{"compound": "bare Mo(110)", "system": "surface Mo atom (bonded to H and 10 Mo; level with the adsorbate-free surface's top heavy atom; one of 4 alike) beside reacted C2H4 (split into C2H2 (on Mo) and 2 × H (on Mo)), coverage 0.89 per nm²", "method": "PBEsol ΔSCF on r2SCAN+rVV10 geometries", "remark": "other products may be lower", "EB(Mo 3d5/2) (EF = 0, calibrated to one experimental line) [eV]": 227.70, "Mo 3d5/2 core-level shift with respect to the substrate line [eV]": -0.20}